Calculated properties

Formula, Space group, System, Functional, Remark, Static dielectric constant
rhombohedral Li2HfWO6, R-3, -, r²SCAN, -, 65
trigonal Cd6S5Se, P31m, -, r2SCAN+D3(BJ), -, 9
rhombohedral Cs4BeBi2, R-3m, -, r²SCAN, doubtful, 8
In5AlP6, P3m1, -, PBEsol, doubtful, 13
tetragonal Ba4BiTe2I, I4/mmm, -, r²SCAN, doubtful, 13
rhombohedral CsK2Cu3As2, R-3m, under 4 GPa, r²SCAN, doubtful, 11
monoclinic ordered Na1.5Li0.5SrO2, Cm, -, r²SCAN, -, 12
tetragonal CaSiAs2, I-42d, -, PBEsol, doubtful, 25
rhombohedral YCd2SbO6, R3, -, r2SCAN+D3(BJ), -, 15
tetragonal LiAgGa2Te4, I-42m, -, r²SCAN, doubtful, 11
monoclinic rubidium hydrosulfide, P21/m, same cell size and shape as CsHS, r²SCAN, -, 9
monoclinic magnesium metavanadate, C2/m, uniaxial strain ∥ [100]: -3.6%, PBEsol, doubtful: a label or description may not fit the structure that was computed, 12
tetragonal LiZn2GaS4, I-42m, under 5 GPa, r²SCAN, -, 7
monoclinic ordered Mg0.25Cd0.25Zn0.5Te0.75Se0.25, Cm, -, r²SCAN, -, 10
Mg5STe4, Imm2, -, PBEsol, -, 8
monoclinic Rb2TeBr4I2, C2/m, same cell size and shape as K2TeBr4I2, r²SCAN, -, 8